rhombohedral GeSe [R3m], sheet, 2 layers
functional: rev-vdW-DF2
cleavage energy E_cl: 0.73 J m-2

InSbSeTe2 [R3m], isolated sheet, 3 layers
functional: PBE+D3(BJ)
cleavage energy E_cl: 0.50 J m-2

BiSbTe3 [P2/m], isolated sheet, 1 layer
functional: PBE+D3(BJ)
cleavage energy E_cl: 0.44 J m-2

WSSe [P-3m1], isolated sheet, 3 layers
functional: PET-OMat-S+D3(BJ) (machine-learned potential)
cleavage energy E_cl: 0.55 J m-2